Within HSE06 + spin-orbit coupling, Ge3As2Se6 in R-3m is found to have a σ$_{aa}$/τ at zero doping and T = 300 K of 0.00036 ×10¹⁸ per Ω m s, a σ$_{aa}$/τ at zero doping and T = 600 K of 0.11 ×10¹⁸ per Ω m s and a σ$_{aa}$/τ at zero doping and T = 900 K of 0.84 ×10¹⁸ per Ω m s.
Within HSE06 + spin-orbit coupling, SiTe in #36 is found to have an undoped electrical conductivity over relaxation time at 600 K of 0.0015 ×10¹⁸ per Ω m s and an undoped electrical conductivity over relaxation time at 900 K of 0.051 ×10¹⁸ per Ω m s.